crystal & symmetry & case & theory & incompressibility [GPa] & observed \\
\hline
Si & Ia-3 & - & SCC-DFTB (tight binding) & 101 & bulk modulus = 117 GPa (Si-III (bc8), pressure derivative fixed at 5, compression) \\
ZnMn3SSe3 & No. 6 & - & PET-OMat-S (machine-learned potential) & 52 & - \\
chalcopyrite cadmium tin arsenide & - & - & LDA & 59 & - \\
ordered Al0.5In0.5GaO3 & No. 146 & - & MACE-MPA-0 (machine-learned potential) & 184 & - \\
sodium ozonide (NaO3) & No. 140 & - & SevenNet-l3i5 (machine-learned potential) & 33 & - \\
AlN & Fm-3m & at 10 GPa & MACE-MPA-0+D3(BJ) (machine-learned potential) & 302 & AlN (rocksalt, Fm-3m) at ambient pressure: bulk modulus = 221 GPa \\
Au2PdIn & Pmmm & - & PBE & 135 & - \\
MoRu2Si6 & No. 139 & - & MACE-MPA-0 (machine-learned potential) & 195 & - \\
ordered Sn0.25Si0.75O2 & No. 5 & - & rigid-ion Morse (force field) & 10 & - \\
Ca2SiCO6 & No. 155 & - & SevenNet-l3i5 (machine-learned potential) & 66 & - \\
Sc2GeSnO7 & No. 8 & - & MACE-MPA-0 (machine-learned potential) & 117 & - \\
MoHfBaO6 & No. 216 & - & PET-MAD-S 1.6 (machine-learned potential) & 183 & - \\
sodium lanthanum titanate (NaLaTi2O6) & No. 123 & - & MACE-MPA-0 (machine-learned potential) & 189 & - \\
beryllium oxide (BeO) & No. 216 & - & r2SCAN+D4 & 223 & BeO (bromellite, P63mc): bulk modulus = 210 GPa \\
MgP2W2O10 & No. 1 & - & PET-OMat-S (machine-learned potential) & 81 & - \\
TaCrC2 & No. 123 & - & r2SCAN & 288 & - \\
Mo2Hf3N5 & No. 71 & - & SevenNet-l3i5 (machine-learned potential) & 244 & - \\
YGaN2 & No. 115 & - & PBE & 125 & - \\
yttrium tantalate (YTaO4) & No. 65 & - & PBEsol & 186 & - \\
Ir2MoTa & No. 123 & - & MACE-MPA-0 (machine-learned potential) & 307 & - \\
ordered Ca0.5Ba0.5SnO3 & No. 123 & - & MACE-MPA-0 (machine-learned potential) & 142 & - \\
Pd2CoSi6 & No. 139 & - & PET-OMat-S (machine-learned potential) & 129 & - \\
Ti2HfPb3O9 & No. 8 & - & SevenNet-l3i5+D3(BJ) (machine-learned potential) & 104 & - \\
Cs2SbNbO6 & No. 123 & - & PBE & 116 & - \\